Simulation summary

orthorhombic K2AgCuO4 (potassium silver copper oxide) in Immm, #71
functional: HSE06
calculated energy gap: 2.71 eV

hexagonal NdTaN2 (neodymium tantalum nitride) in P63/mmc, #194
functional: PBE
remark: 4f levels left out
calculated energy gap: 0.00 eV

cubic Fe2OsSi (iron osmium silicide) in F-43m, #216
functional: r²SCAN
calculated energy gap: 0.00 eV

orthorhombic ordered TiNBr0.5Cl0.5 in Pmm2, #25
functional: HSE06
calculated energy gap: 1.60 eV

CuCoCr4S8 in F-43m
functional: r²SCAN
calculated energy gap: 0.00 eV

tetragonal K2Sr(O2)2 in I-42d, #122
functional: DD-r²SCANH with spin-orbit coupling
calculated energy gap: 6.41 eV

rhombohedral PbSeBr6 in R-3, #148
functional: HSE06
calculated energy gap: 1.73 eV

orthorhombic Ru2ZnB2 (ruthenium zinc boride) in Cmmm, #65
functional: r²SCAN
calculated energy gap: 0.00 eV

Tb2Cl5F in Pm
functional: HSE06
remark: 4f levels left out
calculated energy gap: 5.27 eV

tetragonal AgCuInGaSe4 in I-4, #82
functional: HSE06
calculated energy gap: 1.04 eV

monoclinic LaCuS2 (lanthanum copper sulfide) in P21/c, #14
functional: HSE06
calculated energy gap: 2.18 eV

TiOsPt2 in P4/mmm
functional: r²SCAN
calculated energy gap: 0.00 eV

LiPOF4 in C2/c
functional: HSE06
calculated energy gap: 8.22 eV

rhombohedral Tl2PbTe2 (thallium lead telluride) in R-3m, #166
functional: r²SCAN+rVV10
calculated energy gap: 0.00 eV

trigonal IrAsBr in P-3m1, #164
functional: r²SCAN+D4
calculated energy gap: 1.24 eV

Cd3O(OH)4 in P-3m1
functional: r²SCAN+D3
calculated energy gap: 1.48 eV